First-principles data

Ruddlesden-Popper HfO4Sr2
functional: r²SCAN
net magnetic moment: 0.0 μB per atom

HgSiF6 in R-3
functional: r2SCAN+rVV10
net magnetic moment: 0.0 μB per atom

paramontroseite O2V
functional: HSE
net magnetic moment: 0.3 μB per atom

AgBi3 in Cmcm
functional: rev-vdW-DF2
net magnetic moment: 0.0 μB per atom

BiHgSb in P3m1
functional: r2SCAN+rVV10
net magnetic moment: 0.0 μB per atom

In3Ni2 in P-3m1
functional: r2SCAN+rVV10
net magnetic moment: 0.0 μB per atom

Mo24ScW7 in Fm-3m
functional: r²SCAN
net magnetic moment: 0.0 μB per atom

CW2 in P-31m
functional: GGA-PBEsol
net magnetic moment: 0.0 μB per atom

BaCrF5 in P2_12_12_1
functional: r2SCANh
net magnetic moment: 0.0 μB per atom

Ge4(CO3)Cl6·H2O in P2_1/m
functional: r2SCAN+rVV10
net magnetic moment: 0.0 μB per atom

tetragonal Cu3S4Sn
functional: HSE06+D3
net magnetic moment: 0.0 μB per atom

N4Nb2Th in Cmcm
functional: r²SCAN
net magnetic moment: 0.0 μB per atom

TaRu3 in Pm-3m
functional: r²SCAN
net magnetic moment: 0.0 μB per atom

Co3Ta4 in P6/mmm
functional: r2SCAN+rVV10
net magnetic moment: 0.0 μB per atom

IrMg6 in Cmcm
functional: GGA-PBEsol
net magnetic moment: 0.0 μB per atom

Nb2C in P-3m1
functional: r2SCAN+rVV10
net magnetic moment: 0.0 μB per atom

PbTe2 in P-3m1
functional: r2SCAN+rVV10
net magnetic moment: 0.0 μB per atom

Ba24O32PrSr7 in R3m
functional: r²SCAN
remark: 4f moments left out
net magnetic moment: 0.0 μB per atom

Ti6Ni16Si7 in Fm-3m
functional: r²SCAN
net magnetic moment: 0.0 μB per atom

Bi2GaLa in P6/mmm
functional: r2SCAN+rVV10
net magnetic moment: 0.0 μB per atom

double perovskite O6SbScSr2 in P2_1/c
functional: r2SCAN+rVV10
net magnetic moment: 0.0 μB per atom

wulfenite (MoO4Pb) in I4_1/a
functional: r²SCAN
net magnetic moment: 0.0 μB per atom

Y8Ni8CuBi7 in F-43m
functional: r²SCAN
net magnetic moment: 0.0 μB per atom

Mo3RaTe3 in P6_3/m
functional: r2SCAN+rVV10
net magnetic moment: 0.0 μB per atom